Simulation summary

According to HSE06, the (11-20) face of CuH6IrK2 (P-3m1) (5.6 Å film) has a calculated lowest direct band-gap energy E_dir of 3.269 eV.
At the N12-SX level, the (010) face of CLiNS (Pnma) (5.4 Å film) (remark: doubtful: the cells may differ in a second way, such as a distortion that only some of them made, so their differences needn't come from the stated change) shows a calculated lowest direct band-gap energy E_dir of 5.141 eV.